- α-alumina, ruthenium interstitial defect, charge -1, spin 1/2, about C1 symmetry, nucleus: Al with 6 O at 1.80 to 1.99 Å, 4.55 Å from the atom with the most spin: HSE06 (remark: this charge is never the stable one) ²⁷Al CQ -4.97 MHz, asymmetry parameter η 0.49, N↑ − N↓ in the atom's Voronoi cell 0.007 electrons, Ns↑ − Ns↓ in the atom's PAW sphere 0.004 electrons, integrated p spin density inside the atomic PAW sphere 0.003 electrons, d-orbital spin population in the atom's PAW sphere 0.001 electrons
- w-aluminum nitride, hafnium-on-aluminum substitution adjacent to an oxygen-on-nitrogen substitution, charge -1, spin 1/2, about Cs symmetry, nucleus: Al with 3 N at 1.94 to 1.96 Å, 2.7 Å from the atom with the most spin: r2SCAN on HSE06 geometries ²⁷Al CQ -10.4 MHz, N↑ − N↓ in the atom's Voronoi cell 0.100 electrons